Sr2Ge2Sb (P4/mbm) by r2SCAN+rVV10 -> Sb 5p PDOS per atom integrated over occupied states 3.7, antimony 5p band centre (filled states only, Fermi level at zero) -2.63 eV
Hf6CP2 (P21/c) by DFT (r2SCAN) -> Hf 5d PDOS per atom integrated over occupied states 3.1, hafnium 5d band centre (filled states only, Fermi level at zero) -2.44 eV, C 2p PDOS per atom integrated over occupied states 3.3, carbon 2p band centre (filled states only, Fermi level at zero) -3.65 eV, P 3p PDOS per atom integrated over occupied states 3.7, phosphorus 3p band centre (filled states only, Fermi level at zero) -4.57 eV
CoIn(BO3)2 (R-3) by r2SCAN+U -> Co 3d PDOS per atom integrated over occupied states 7.1, occupied Co 3d band centre relative to the VBM -2.03 eV, In 5s PDOS per atom integrated over occupied states 0.5, occupied In 5s band centre relative to the VBM -5.74 eV, In 5p PDOS per atom integrated over occupied states 0.7, occupied In 5p band centre relative to the VBM -4.20 eV
CsAgZn₂Cl₆ (C2/c) by r2SCAN+rVV10 -> Cs 5p PDOS per atom integrated over occupied states 6.0, occupied Cs 5p band centre relative to the VBM -6.90 eV, Ag 4d PDOS per atom integrated over occupied states 9.9, occupied Ag 4d band centre relative to the VBM -1.54 eV, Zn 3d PDOS per atom integrated over occupied states 10, occupied Zn 3d band centre relative to the VBM -6.02 eV
ScCuAuIn (F4̄3m) by DFT (r2SCAN) -> Sc 3d PDOS per atom integrated over occupied states 2.0, scandium 3d band centre (filled states only, Fermi level at zero) -2.26 eV, Cu 3d PDOS per atom integrated over occupied states 9.8, copper 3d band centre (filled states only, Fermi level at zero) -3.06 eV, Au 5d PDOS per atom integrated over occupied states 9.6, gold 5d band centre (filled states only, Fermi level at zero) -5.34 eV
AlVTe₂O₈ (P2₁/c) by r2SCAN+rVV10 -> Al 3p PDOS per atom integrated over occupied states 0.7, occupied Al 3p band centre relative to the VBM -4.15 eV, V 3d PDOS per atom integrated over occupied states 2.9, occupied V 3d band centre relative to the VBM -3.37 eV, Te 5s PDOS per atom integrated over occupied states 1.4, occupied Te 5s band centre relative to the VBM -7.95 eV
MgAg₃Au₂ (R32) by DFT (r2SCAN) -> Ag 4d PDOS per atom integrated over occupied states 9.9, silver 4d band centre (filled states only, Fermi level at zero) -4.89 eV, Au 5d PDOS per atom integrated over occupied states 9.8, gold 5d band centre (filled states only, Fermi level at zero) -4.56 eV
RbSbS₂ (P1̄) by r2SCAN+rVV10 -> Rb 4p PDOS per atom integrated over occupied states 6.0, occupied Rb 4p band centre relative to the VBM -10.15 eV, Sb 5s PDOS per atom integrated over occupied states 1.8, occupied Sb 5s band centre relative to the VBM -8.16 eV, Sb 5p PDOS per atom integrated over occupied states 2.5, S 3p PDOS per atom integrated over occupied states 4.8
TiRhSi (P2₁/m) by DFT (r2SCAN) -> Ti 3d PDOS per atom integrated over occupied states 2.9, titanium 3d band centre (filled states only, Fermi level at zero) -1.90 eV, Rh 4d PDOS per atom integrated over occupied states 8.4, rhodium 4d band centre (filled states only, Fermi level at zero) -3.27 eV, Si 3p PDOS per atom integrated over occupied states 3.0, silicon 3p band centre (filled states only, Fermi level at zero) -3.69 eV
Bi₄Po₃S₃ (R3m) by r2SCAN+rVV10 -> Bi 6s PDOS per atom integrated over occupied states 2.0, occupied Bi 6s band centre relative to the VBM -10.55 eV, Bi 6p PDOS per atom integrated over occupied states 2.5, Po 6p PDOS per atom integrated over occupied states 4.2, occupied Po 6p band centre relative to the VBM -2.10 eV, S 3p PDOS per atom integrated over occupied states 4.7
TiV₃Sb₂(PO₄)₆ (P1) by r2SCAN+U -> Sb 5p PDOS per atom integrated over occupied states 1.3, occupied Sb 5p band centre relative to the VBM -6.66 eV, P 3p PDOS per atom integrated over occupied states 1.0, occupied P 3p band centre relative to the VBM -7.56 eV, O 2p PDOS per atom integrated over occupied states 4.9, occupied O 2p band centre relative to the VBM -5.45 eV
Mo₁₅Se₁₉ (R3̄c) by DFT (r2SCAN) -> Mo 4d PDOS per atom integrated over occupied states 5.2, molybdenum 4d band centre (filled states only, Fermi level at zero) -2.48 eV, Se 4p PDOS per atom integrated over occupied states 4.3, selenium 4p band centre (filled states only, Fermi level at zero) -3.16 eV
V3Co4Zn (P4/mmm) by DFT (r2SCAN) -> V 3d PDOS per atom integrated over occupied states 4.0, vanadium 3d band centre (filled states only, Fermi level at zero) -2.16 eV, Co 3d PDOS per atom integrated over occupied states 7.8, cobalt 3d band centre (filled states only, Fermi level at zero) -2.41 eV, Zn 3d PDOS per atom integrated over occupied states 9.9, zinc 3d band centre (filled states only, Fermi level at zero) -7.18 eV
MgNiPdGa (F-43m) by DFT (r2SCAN) -> Ga 4p PDOS per atom integrated over occupied states 2.8, gallium 4p band centre (filled states only, Fermi level at zero) -3.60 eV
Y₆VBi₂ (P6̄2m) by r2SCAN+rVV10 -> Y 4d PDOS per atom integrated over occupied states 2.1, yttrium 4d band centre (filled states only, Fermi level at zero) -1.44 eV, V 3d PDOS per atom integrated over occupied states 3.8, vanadium 3d band centre (filled states only, Fermi level at zero) -1.12 eV, Bi 6s PDOS per atom integrated over occupied states 1.6, bismuth 6s band centre (filled states only, Fermi level at zero) -11.35 eV
SrYAuSi₃ (Fmmm) by DFT (r2SCAN) -> Y 4d PDOS per atom integrated over occupied states 2.1, yttrium 4d band centre (filled states only, Fermi level at zero) -2.49 eV, Au 5d PDOS per atom integrated over occupied states 9.6, gold 5d band centre (filled states only, Fermi level at zero) -5.79 eV, Si 3p PDOS per atom integrated over occupied states 3.2, silicon 3p band centre (filled states only, Fermi level at zero) -3.66 eV